formula, symmetry, functional, maximum ρλ over the transport axes [×10⁻¹⁶ Ω m²]
BiY2As, No. 194, r2SCAN+rVV10, 95.7
Y2Pd4Zn3, Cmce, r2SCAN meta-GGA, 36.8
CuMg3Ca, No. 65, r2SCAN meta-GGA, 18.3
In2Au8Pd, No. 12, r2SCAN meta-GGA, 13.4